DFT results

Q: What does r2SCAN on HSE06 geometries give for Fe at an interstitial site in gallium(III) nitride (GaN) (charge +3, spin 5/2, about C3v symmetry, nucleus: Ga with 4 N at 1.93 to 2.02 Å, 4.21 Å from the atom with the most spin, mean of 3 alike)?
A: The ⁶⁹Ga quadrupole coupling constant is 22.2 MHz and the site spin magnetisation (Voronoi-cell integration) is 0.006 electrons.

Q: What does PBEsol on HSE06 geometries give for the vacancy-F pair (V_Ga–F_O) in β-gallia (charge +1, spin 3/2, on the Ga site with 4 O at a mean 1.84 Å and the O site with 3 Ga at a mean 1.91 Å, about Cs symmetry, nucleus: Ga with 6 O at 1.91 to 2.12 Å, 4.51 Å from the atom with the most spin) (remark: the ground state is unsure)?
A: The ⁶⁹Ga quadrupole coupling constant is 13.4 MHz and the site spin magnetisation (Voronoi-cell integration) is -0.005 electrons.

Q: What does DD-PBE0 on HSE06 geometries give for the vacancy-W pair (V_Zn–W_In) in monoclinic indium gallium zinc oxide (InGaZnO4) (P2/m, #10) (Ga and Zn ordered in rows, charge +2, spin 1/2, on the In site with 6 O at a mean 2.19 Å, about C1 symmetry, nucleus: Ga with 4 O at 1.85 to 1.88 Å, 2.54 Å from the atom with the most spin) (remark: not fully relaxed)?
A: The ⁶⁹Ga quadrupole coupling constant is 13.8 MHz and the site spin magnetisation (Voronoi-cell integration) is -0.004 electrons.